orthorhombic CoGe2Ni (Pmc2_1) / DFT-LDA / density of states within about 0.2 eV of the Fermi level: 0.329 states/eV per atom
hexagonal ordered Hf0.5Zr0.5 (P-6m2), (11-20) surface plane, film 7.9 angstroms in thickness / DFT (PBEsol) (remark: doubtful) / density of states within about 0.2 eV of the Fermi level: 0.922 states/eV per atom
MnP-type PdSi / DFT (PBE) / density of states within about 0.2 eV of the Fermi level: 0.277 states/eV per atom
rhombohedral PtTe (R-3m), 2D form, 2-layer-thick film / DFT (r2SCAN) / density of states within about 0.2 eV of the Fermi level: 0.455 states/eV per atom
hexagonal HgSn3 (P6_3/mmc), (0001) surface plane, film 11.0 angstroms in thickness / DFT (PBE) (remark: doubtful) / density of states within about 0.2 eV of the Fermi level: 0.452 states/eV per atom
beta-tin-type InSb, (100) surface plane, film 8.7 angstroms in thickness / DFT (PBEsol) / density of states within about 0.2 eV of the Fermi level: 0.409 states/eV per atom
HgIn2, (100) thin film, with a thickness of about 9 Å / DFT (PBEsol) (remark: doubtful) / density of states within about 0.2 eV of the Fermi level: 0.433 states/eV per atom
LiHg3, (0001) film, about 7 Å thick, with Zn for the outermost Hg / DFT (PBEsol) (remark: doubtful) / density of states within about 0.2 eV of the Fermi level: 0.461 states/eV per atom
D019 Co3Nb, (0001) surface plane, film 8.3 angstroms in thickness / DFT (PBEsol) / density of states within about 0.2 eV of the Fermi level: 1.892 states/eV per atom
B2 AuMg (Pm-3m), (110) surface plane, film 13.8 angstroms in thickness / DFT (PBEsol) / density of states within about 0.2 eV of the Fermi level: 0.312 states/eV per atom
hcp Au (P6_3/mmc), (0001) surface plane, film 7.3 angstroms in thickness / DFT (PBE) / density of states within about 0.2 eV of the Fermi level: 0.320 states/eV per atom
Hf2VRh (P4/mmm), (110) surface, 9.1 Å film / DFT (r2SCAN) / density of states within about 0.2 eV of the Fermi level: 0.909 states/eV per atom
monoclinic CNTi2 (C2/m), (010) surface plane, film 6.0 angstroms in thickness / DFT (PBEsol) (remark: doubtful) / density of states within about 0.2 eV of the Fermi level: 0.504 states/eV per atom
monoclinic BN2Sc (C2/m), (001) surface plane, film 4.9 angstroms in thickness / DFT (PBEsol) / density of states within about 0.2 eV of the Fermi level: 0.148 states/eV per atom
PdTe2, (10-10) thin film, with a thickness of about 10 Å / DFT (PBE) (remark: doubtful) / density of states within about 0.2 eV of the Fermi level: 0.272 states/eV per atom
NiZnSb (F-43m), (110) surface, 10.3 Å film / DFT (PBEsol) (remark: doubtful) / density of states within about 0.2 eV of the Fermi level: 0.408 states/eV per atom